DFT-PBE predicts that P_{Te} in PbCdSeTe (R3m) (+3% biaxial strain in the (0001) plane (indexed on the ordered cell), 1 in 7) (remark: doubtful: it includes the strain energy of another functional's geometry) has an energy of substitution of 1.27 eV.